Simulation summary

At the optB88-vdW//rev-vdW-DF2 level, the reaction [IrCl3]2(g) → 2 Ir(s) + 3 Cl2(g) (remark: this method missed its lab check, putting depositions too far uphill) shows an electronic reaction energy ΔEr of 1.65 eV, a reaction free energy at 200 °C with each gas at 1 bar of 0.41 eV, a reaction free energy at 300 °C with each gas at 1 bar of 0.17 eV and a reaction free energy at 400 °C with each gas at 1 bar of -0.07 eV.